DFT results

Crystal  Space group  Theory  Spin-orbit-corrected cohesive energy E_coh [eV/atom]
Na2O6OsRu  #14  DFT-r2SCAN  4.73